First-principles data

| compound | symmetry | case | method | remark | result |
|---|---|---|---|---|---|
| In4AlAs2P3 | Imm2 | - | AM05 | - | conduction-band effective mass 0.05 m₀ |
| Ta2Ni3Ir | R-3m | - | DFT-PBEsol | - | arithmetic mean of the Voigt and Reuss shear moduli 125.4 GPa; polycrystalline Young's modulus (Hill) 325.8 GPa; elastic constant C11 456.3 GPa; elastic constant C12 181.1 GPa; elastic constant C13 192.3 GPa; elastic constant C33 396.4 GPa |
| rhombohedral Lu₂C₃N₆ | R32, no. 155 | +2.25% biaxial strain in the (10-10) plane, other dimensions held | HISS | - | computed energy gap 5.38 eV |
| hexagonal ZnHf₂N | P6₃/mmc, no. 194 | - | AM05 | - | minimum optical phonon frequency ω_min at the Γ point (imaginary modes negative) 49.06 cm^-1 |
| triclinic Au₂SbAsS₄ | P1, no. 1 | -1% biaxial strain in the (010) plane | DFT-PBEsol | doubtful | average high-frequency dielectric constant 10.90; directionally averaged long-wavelength refractive index 3.301 |
| cubic HgPtTaLi | F-43m, no. 216 | - | HSE12s | - | computed energy gap 1.35 eV |
| GaAl3P2Bi2 | R3m | +0.75% biaxial strain in the (0001) plane | SG4 | - | strain energy E_s 0.951 meV/atom; ⟨σ_∥⟩ (tension positive) 0.828 GPa |
| Sc2MnAgC | P4/mmm | +1% uniaxial strain along [001] | DFT-HSE06 | - | volume per atom 16.8 Å3/atom |
| orthorhombic ordered AlP₀.₅As₀.₂₅Sb₀.₂₅ | Amm2, no. 38 | -1.5% biaxial strain in the (001) plane | DFT-HSE06 | - | computed direct gap E_g,dir 1.258 eV |
| trigonal ordered MoPtSe₃.₅Te₀.₅ | P3m1, no. 156 | on the lattice of Zr2Pt2Se7Te | rVV10 | without LO-TO splitting | maximum zone-center phonon frequency (no LO-TO splitting) 207 cm^-1 |
| trigonal Sc₃YC₂Se₂ | P3m1, no. 156 | - | DFT (LDA) | doubtful: it includes the strain energy of another functional's geometry | formation energy -1.25 eV atom⁻¹ |
| orthorhombic ordered Cd₀.₂₅Zn₀.₇₅S₀.₇₅Se₀.₂₅ | Pmm2, no. 25 | - | DFT-HSE06 | - | computed energy gap 2.59 eV |